When the aqueous [In(H2PO4)3(H2O)3] complex (octahedral, singlet, ligand bound by 3 phosphoryl O, protonated at phosphoryl O ×6; ligand, in any protonation state: phosphate) is calculated with B3LYP-D4/C-PCM with 12 explicit outer waters, the average distance from indium to the bound phosphoryl oxygen is 2.149 Å, the mean bond length ⟨In–Ow⟩ is 2.216 Å, the number of H-bonds donated by the solute to the outer waters is 7 and the H-bond count with outer waters (solute as acceptor) is 7.